Q: What does rev-vdW-DF2 give for the hydrogen atom adsorbed on the Al termination of RuAl(100) (1.4 H atoms/nm², most stable site)?
A: The largest shift in a host atom's position is 0.29 Å and the elastic strain energy stored in the host lattice is 0.25 eV.

Q: What does rev-vdW-DF2 give for interstitial fluorine just below the silicon-terminated (112) surface of tetragonal WSi2 (1.2 F atoms/nm², most stable site 2.15 to 4.3 Å deep) (remark: metastable, as a structure with a displaced host atom lies lower)?
A: The largest shift in a host atom's position is 0.97 Å and the elastic strain energy stored in the host lattice is 2.20 eV.

Q: What does rev-vdW-DF2 give for atomic hydrogen occupying a subsurface interstice of the stepped Mo(321) facet (1.8 H atoms/nm², most stable site 2.15 to 4.3 Å deep)?
A: The largest shift in a host atom's position is 0.09 Å and the elastic strain energy stored in the host lattice is 0.19 eV.

Task: estimate the rev-vdW-DF2 result for subsurface interstitial F under the Al-terminated θ-CuAl2(001) surface (the most weakly bound atom of an adsorbed layer of 5.5 F atoms/nm² (4 per cell), with the others left on the surface, most stable site 2.15 to 5 Å deep).
Answer: largest atomic displacement in the host lattice caused by all the cell's fluorine atoms together 0.78 Å and lattice distortion energy of the host per cell, induced by all F atoms together 1.40 eV

Q: What does rev-vdW-DF2 give for the atomic N adsorbate on the Al3Sc (111) facet terminated by both Al and Sc (the most weakly bound atom of an adsorbed layer of 4.6 N atoms/nm² (4 per cell), with the others left on the surface, most stable site)?
A: The largest atomic displacement in the host lattice caused by all the cell's nitrogen atoms together is 0.65 Å and the lattice distortion energy of the host per cell, induced by all N atoms together is 1.23 eV.

Task: estimate the rev-vdW-DF2 result for the nitrogen atom adsorbed on the (111) surface of rhodium (the most weakly bound atom of an adsorbed layer of 5.3 N atoms/nm² (3 per cell), with the others left on the surface, most stable site).
Answer: largest atomic displacement in the host lattice caused by all the cell's nitrogen atoms together 0.08 Å and lattice distortion energy of the host per cell, induced by all N atoms together 0.29 eV

Q: What does rev-vdW-DF2 give for the atomic H adsorbate on the CoSi2 (110) facet terminated by both Co and Si (1.2 H atoms/nm², most stable site)?
A: The largest shift in a host atom's position is 0.15 Å and the elastic strain energy stored in the host lattice is 0.08 eV.

Q: What does rev-vdW-DF2 give for the transition state for diffusion of H into the Cu(111) surface (the most weakly bound atom of an adsorbed layer of 9.9 H atoms/nm² (5 per cell), with the others left on the surface, between its most stable site up to 2.15 Å deep and that 2.15 to 4.3 Å deep)?
A: The largest atomic displacement in the host lattice caused by all the cell's hydrogen atoms together is 0.17 Å and the lattice distortion energy of the host per cell, induced by all H atoms together is 0.38 eV.

Q: What does rev-vdW-DF2 give for the transition state for diffusion of S into the Si-terminated tetragonal MoSi2(112) surface (1.2 S atoms/nm², between its most stable site on the surface and that up to 2.15 Å deep) (remark: the saddle leads to a state with a displaced host atom)?
A: The largest shift in a host atom's position is 1.11 Å and the elastic strain energy stored in the host lattice is 4.98 eV.

Task: estimate the rev-vdW-DF2 result for subsurface interstitial C under the Pd(111) surface (1.7 C atoms/nm², most stable site up to 2.15 Å deep).
Answer: largest shift in a host atom's position 0.19 Å and elastic strain energy stored in the host lattice 0.24 eV

Task: estimate the rev-vdW-DF2 result for the saddle point for O migration into the Si-terminated (10-12) surface of NbSi2 (the most weakly bound atom of an adsorbed layer of 4.9 O atoms/nm² (5 per cell), with the others left on the surface, between its most stable site on the surface and that up to 2.15 Å deep) (remark: the saddle leads to a state with another adatom moved).
Answer: largest atomic displacement in the host lattice caused by all the cell's oxygen atoms together 1.17 Å and lattice distortion energy of the host per cell, induced by all O atoms together 2.79 eV

Q: What does rev-vdW-DF2 give for the transition state for diffusion of H into the Co/Si-terminated CoSi(100) surface (1.3 H atoms/nm², between its most stable site on the surface and that up to 2.15 Å deep)?
A: The largest shift in a host atom's position is 0.20 Å and the elastic strain energy stored in the host lattice is 0.30 eV.

Task: estimate the rev-vdW-DF2 result for the transition state for diffusion of S into the Al(111) surface (2.0 S atoms/nm², between its most stable site on the surface and that up to 2.15 Å deep).
Answer: largest shift in a host atom's position 1.66 Å and elastic strain energy stored in the host lattice 1.42 eV

Task: estimate the rev-vdW-DF2 result for interstitial O in the subsurface of Al-terminated Al3Ti(110) (the most weakly bound atom of an adsorbed layer of 10.0 O atoms/nm² (7 per cell), with the others left on the surface, most stable site up to 2.15 Å deep) (remark: the layer reconstructs the surface, and other reconstructions may be lower; metastable, as a structure with another adatom moved lies lower).
Answer: largest atomic displacement in the host lattice caused by all the cell's oxygen atoms together 0.84 Å and lattice distortion energy of the host per cell, induced by all O atoms together 1.94 eV

Q: What does rev-vdW-DF2 give for the boron atom adsorbed on the (0001) surface of ruthenium (1.7 B atoms/nm², most stable site)?
A: The largest shift in a host atom's position is 0.09 Å and the elastic strain energy stored in the host lattice is 0.16 eV.

Q: What does rev-vdW-DF2 give for subsurface H_i in Ir(111) (the most weakly bound atom of an adsorbed layer of 10.3 H atoms/nm² (6 per cell), with the others left on the surface, most stable site up to 2.15 Å deep) (remark: metastable, as a structure with another adatom moved lies lower)?
A: The largest atomic displacement in the host lattice caused by all the cell's hydrogen atoms together is 0.45 Å and the lattice distortion energy of the host per cell, induced by all H atoms together is 0.91 eV.